First-principles data

Calculations on FeO3 (space group C2/m) with r2SCAN+U+rVV10 yield a spacing between the uppermost valence band and the next one of like spin of 0.04 eV.
With HSE, we obtain for a Li-on-Sn substitution in tetragonal tin(II) oxide a (0/-) CTL below the CBM of 0.23 eV.
Calculations on In2 S5 Zn2 (space group #186) with HSE06 + SOC yield a c-axis electrical conductivity per relaxation time σ/τ of the undoped material at 600 K of 0.00094 ×10¹⁸ per Ω m s.
With HSE06 + SOC, we obtain for positive charge carriers (holes) in 8H-zinc monosulfide a thermoelectric power (TEP) at 900 K with doping of 1e+18 per cubic centimetre of 723 uV/K, a thermoelectric power (TEP) at 900 K with doping of 1e+19 per cubic centimetre of 525 uV/K and a thermoelectric power (TEP) at 900 K with doping of 1e+21 per cubic centimetre of 153 uV/K.
Calculations on Bi4 O4 Se3 (space group #38) with HSE06 + SOC yield a Seebeck coefficient at zero doping and T = 300 K of 387 uV/K.
With r2SCAN + SOC, we obtain for Fe2 Hf1 Pd9 (space group #123) a Fe orbital magnetic moment (spin quantization axis along a) of 0.069 μB.
With r2SCAN+rVV10, we obtain for Au1 Ba1 Bi2 Pt1 (space group #11) a principal EFG component Vzz at the Pt site of -5.40 ×10²¹ V/m² and an EFG asymmetry parameter η at the Pt site of 0.17.
With r²SCAN, we obtain for Au1 F6 In1 (space group #92) a principal EFG component Vzz at the Au site of -22.0 ×10²¹ V/m², an EFG asymmetry parameter η at the Au site of 0.26, an abs(CQ) for Au of 292 MHz and a highest-frequency Au NQR line of 147 MHz.